First-principles data

According to r2SCAN, Zr4FeRh [P4/mcc] has an elastic constant C11 of 155 GPa, an elastic constant C12 of 129 GPa, an elastic constant C13 of 76.0 GPa, an elastic constant C33 of 191 GPa, an elastic constant C44 of 24.7 GPa and an elastic constant C66 of 31.7 GPa.
At the r2SCAN level, Al₄AuPd₂Ni [R3̄m] shows a L* (CIELAB colour) of 73, a color coordinate a* of -5, a CIELAB b* of -6 and a C* value in CIELAB color space of 8.
At the r2SCAN level, RhZr₂Ge [Pmc2₁] shows a real part of the dielectric function at 633 nm of 1.4 and an ε_2 at 633 nm of 25.
According to r2SCAN+rVV10, AgFr₂Br₄ [I4/mmm] has a wavelength of the reflectance dip of 440 nm and a reflectivity at the dip wavelength of 3 %.
At the r2SCAN level, Ti₃CS [Cmcm] shows a DOS(E_F) of 0.43 per eV per atom.
At the r2SCAN level, MnNbB [P6̄2m] shows a real part of the dielectric function at 633 nm of 10 and an ε_2 at 633 nm of 43.
According to r2SCAN+rVV10, C6H8Li2O10S2 [P-1] has a m_e* at 17° from a of 15 m_0 and an effective mass of electrons (18° from the normal to the a–c plane) of 34 m_0.
At the r2SCAN level, BiAg₃F₈ [P2] shows an Ag–F nearest-neighbor distance of 2.11 Å and a Bi–F nearest-neighbor distance of 2.16 Å.